Computed values

rhombohedral Ir9La2Ca (R-3m, No. 166) / r2SCAN / perceptual lightness L*: 82 / a*: 2 / color parameter b*: 1 / CIELAB chroma: 3